V4FeO12 (#1)
functional: r²SCAN+U
hole eff. mass (c direction): 2.3 m_0
effective hole mass along a direction 13 degrees from the crystallographic b axis: 28 m_0

C5H9NO3S (#2)
functional: r²SCAN+rVV10
hole mass m_h along the reciprocal axis b*: 8.2 m_0
effective mass of holes at 19° to the a-axis: 9.3 m_0
effective mass of holes at 19° to the ab-plane normal: 20 m_0

K2Rb4SbAs (#187)
functional: r²SCAN+rVV10
hole effective mass m_h* in the (001) plane: 2.8 m_0
hole eff. mass (c direction): 3.4 m_0

VLiCs2S4 (#70)
functional: r²SCAN+rVV10
m_h* (∥ a): 1.5 m_0
hole effective mass along [010]: 2.1 m_0
hole eff. mass (c direction): 28 m_0

CsLiHgSe2 (I-4m2)
functional: r²SCAN+rVV10
hole effective mass m_h* in the (001) plane: 1.4 m_0
hole eff. mass (c direction): 0.58 m_0

C9H13N3O3 (#2)
functional: r²SCAN+rVV10
effective mass of holes at 3° to the a-axis: 7.5 m_0
hole effective mass m_h* at 3° from the b* axis: 45 m_0

CuBi2KS4 (#36)
functional: r²SCAN
m_h* (∥ a): 0.46 m_0
hole eff. mass (c direction): 7.2 m_0

C12H14Br2SiZr (#15)
functional: r²SCAN+rVV10
hole eff. mass (c direction): 2.8 m_0
hole effective mass along [010]: 3.1 m_0

Ca2ZrSnN4 (P2/m)
functional: r²SCAN
hole effective mass along [010]: 0.29 m_0
[101] hole mass: 0.76 m_0
hole mass along an axis tilted 2° from [10−1]: 3.0 m_0

V2MgBa2Si4O14 (#1)
functional: r²SCAN+U
hole effective mass m_h* at 3° from the b* axis: 39 m_0

CuCo2As2O8 (#2)
functional: r²SCAN+U
effective mass of holes at 9° to the a-axis: 2.2 m_0
hole effective mass m_h* at 21° from the b* axis: 4.6 m_0

V4Pb3O3F19 (#9)
functional: r²SCAN+U
[101] hole mass: 9.1 m_0

V2MgO4 (#1)
functional: r²SCAN+U
m_h at 5° to the (100) plane normal: 5.4 m_0
effective hole mass along a direction 5 degrees from the crystallographic b axis: 10 m_0

WAcYO6 (#149)
functional: r²SCAN
hole effective mass m_h* in the (001) plane: 1.4 m_0
hole eff. mass (c direction): 1.8 m_0

Pa2CrCdO8 (#82)
functional: r²SCAN
hole effective mass m_h* in the (001) plane: 6.6 m_0
hole eff. mass (c direction): 4.5 m_0

LiH2I (Cmcm)
functional: r²SCAN+rVV10
hole effective mass along [010]: 1.5 m_0
hole eff. mass (c direction): 2.8 m_0
m_h* (∥ a): 2.9 m_0

InLaBr4 (#166)
functional: r²SCAN+rVV10
hole effective mass m_h* in the (001) plane: 2.5 m_0
hole eff. mass (c direction): 3.4 m_0

VNaBr4 (#2)
functional: r²SCAN+U+rVV10
m_h at 6° to the (100) plane normal: 1.4 m_0
m_h* (6° from c): 5.9 m_0
effective hole mass along a direction 2 degrees from the crystallographic b axis: 9.0 m_0

USn2F8 (C2/m)
functional: r²SCAN+rVV10
hole effective mass along [010]: 12 m_0
effective mass of holes normal to the (100) plane: 44 m_0

GaZnAgTe3 (#8)
functional: r²SCAN+rVV10
hole effective mass along [010]: 0.18 m_0
hole eff. mass (c direction): 1.0 m_0
effective mass of holes normal to the (100) plane: 32 m_0

AcCr3(BO3)4 (R32)
functional: r²SCAN+U
hole effective mass m_h* in the (001) plane: 7.4 m_0
hole eff. mass (c direction): 6.9 m_0

Ag2AcO4 (#15)
functional: r²SCAN
hole effective mass along [010]: 11 m_0
m_h at 15° to the (100) plane normal: 13 m_0
m_h* (15° from c): 28 m_0

ZrAg2K2Se4 (#21)
functional: r²SCAN+rVV10
hole effective mass along [010]: 0.64 m_0
m_h* (∥ a): 1.3 m_0
hole eff. mass (c direction): 1.3 m_0

Pb2RbCs2Cl7 (#139)
functional: r²SCAN+rVV10
hole effective mass m_h* in the (001) plane: 0.27 m_0

Mn4SiO4(TeO3)Cl2 (P21/m)
functional: r²SCAN+U+rVV10
m_h* (∥ a): 22 m_0

C28H16Cu2FeN12 (#2)
functional: r²SCAN+rVV10
hole mass along an axis tilted 9° from [1−10]: 6.2 m_0
hole mass along an axis tilted 17° from [110]: 7.8 m_0

MnBa2S3 (#62)
functional: r²SCAN+rVV10
hole eff. mass (c direction): 2.9 m_0
m_h* (∥ a): 4.6 m_0
hole effective mass along [010]: 20 m_0

InKSiSe2S (#12)
functional: r²SCAN+rVV10
hole effective mass along [010]: 0.33 m_0
hole mass along an axis tilted 8° from [10−1]: 2.4 m_0
hole mass along an axis tilted 12° from [101]: 5.3 m_0

VBaTlO4 (#62)
functional: r²SCAN
hole eff. mass (c direction): 1.1 m_0
m_h* (∥ a): 2.0 m_0
hole effective mass along [010]: 2.0 m_0

NiSeO3 (#62)
functional: r²SCAN+U
m_h* (∥ a): 2.3 m_0
hole eff. mass (c direction): 3.2 m_0
hole effective mass along [010]: 6.8 m_0

InCu3O6 (#65)
functional: r²SCAN
m_h* (∥ a): 1.6 m_0
hole eff. mass (c direction): 1.6 m_0
hole effective mass along [010]: 7.1 m_0

PdSrO3 (#186)
functional: r²SCAN
hole effective mass m_h* in the (001) plane: 4.0 m_0
hole eff. mass (c direction): 1.7 m_0